Computed values

Ga2Al3Sb5 (C2, no. 5) by GGA-PBEsol -> mean bond length between the Sb site and its 4 nearest neighbours 2.658 angstrom
SbGa3Al2N6 (Cm, no. 8) by GGA-PBE -> mean bond length between the Sb site and its 4 nearest neighbours 2.252 angstrom
silver antimonate (C2/c, no. 15) by GGA-PBE -> mean bond length between the Sb site and its 4 nearest neighbours 1.928 angstrom
Ga2Al2SbAs3 (Cm) by GGA-PBE -> mean bond length between the Sb site and its 4 nearest neighbours 2.638 angstrom
In3GaSb4 (Cm, no. 8) by GGA-PBEsol -> mean bond length between the Sb site and its 4 nearest neighbours 2.781 angstrom
Al6Sb5As (Pm, no. 6) by GGA-PBEsol -> mean bond length between the Sb site and its 4 nearest neighbours 2.660 angstrom
GaAl5Sb6 (Pm, no. 6) by GGA-PBEsol -> mean bond length between the Sb site and its 4 nearest neighbours 2.668 angstrom
AlIn3Sb4 (Cm) by r2SCAN meta-GGA -> mean bond length between the Sb site and its 4 nearest neighbours 2.798 angstrom
In4Al2N3Sb3 (Cm, no. 8) by GGA-PBE -> mean bond length between the Sb site and its 4 nearest neighbours 2.973 angstrom
Sb3AlPAs3 (Pm) by GGA-PBEsol -> mean bond length between the Sb site and its 4 nearest neighbours 2.772 angstrom
GaAlSb2 (Cm) by GGA-PBEsol -> mean bond length between the Sb site and its 4 nearest neighbours 2.659 angstrom
B2NSb (Cm, no. 8) by GGA-PBE -> mean bond length between the Sb site and its 4 nearest neighbours 2.383 angstrom
In2GaSb3 (Cm, no. 8) by GGA-PBEsol -> mean bond length between the Sb site and its 4 nearest neighbours 2.767 angstrom
SbGa4PAs4 (Cm, no. 8) by GGA-PBE -> mean bond length between the Sb site and its 4 nearest neighbours 2.806 angstrom
Ga4Sb3As (Cm, no. 8) by GGA-PBE -> mean bond length between the Sb site and its 4 nearest neighbours 2.673 angstrom
In3GaSbAs3 (Pm, no. 6) by GGA-PBE -> mean bond length between the Sb site and its 4 nearest neighbours 2.802 angstrom
Sb4Ga4P5As3 (Cm, no. 8) by GGA-PBE -> mean bond length between the Sb site and its 4 nearest neighbours 2.763 angstrom
In3Al2GaSb3As3 (Cm) by GGA-PBEsol -> mean bond length between the Sb site and its 4 nearest neighbours 2.719 angstrom
Bi4SbO4I (C2/m, no. 12) by r2SCAN meta-GGA -> mean bond length between the Sb site and its 4 nearest neighbours 3.178 angstrom
MnNiSb2S6 (C2, no. 5) by rev-vdW-DF2 -> mean bond length between the Sb site and its 4 nearest neighbours 2.711 angstrom
In2GaAl3Sb3As3 (Cm, no. 8) by r2SCAN meta-GGA -> mean bond length between the Sb site and its 4 nearest neighbours 2.686 angstrom
palladium diantimonide (C2/c, no. 15) by GGA-PBEsol -> mean bond length between the Sb site and its 4 nearest neighbours 2.724 angstrom